Formula  Space group  Case  Method  Result
(100) TiMgLi<sub>2</sub>O<sub>4</sub> surface  No. 119  6.0 Å thin film  HSE06  average nearest-neighbour interatomic distance 1.948 angstrom; distance between the top and bottom atomic planes of the slab 4.599 angstrom; minimum interatomic distance 1.818 angstrom
Rh<sub>5</sub>CoMo<sub>2</sub>  No. 38  -  PBEsol  ρ<sub>calc</sub> 11.85 g/cm^3; average nearest-neighbour interatomic distance 2.627 angstrom; cell length a 4.276 angstrom; lattice constant b 5.381 angstrom; unit-cell parameter c 9.323 angstrom; average distance from Co to its 12 nearest neighbors 2.656 angstrom
NiCo<sub>2</sub>HfSi<sub>5</sub>  No. 156  -  AM05  near-Fermi-level density of states (DOS, window half-width ≈ 0.4 eV) 0.383 states/eV per atom
(11-20) CsBr<sub>3</sub> surface  No. 166  16.0 Å thin film  HISS+SOC  conduction band minimum below the vacuum level 3.88 eV
SnLaMg<sub>2</sub>Ge  -  (100)-oriented film, roughly 9 Å in thickness, outermost Mg sites occupied by Al  HISS  WF 3.31 eV
(001) HfY<sub>2</sub>O<sub>5</sub> surface  No. 63  5.4 Å thin film  PBEsol  conduction band minimum below the vacuum level 1.46 eV
MgYRh  Pnma  -  PBEsol  compression modulus 88 GPa
Ga<sub>4</sub>HgSb<sub>4</sub>Te  No. 160  -  r2SCAN  V/N 30.0 A^3/atom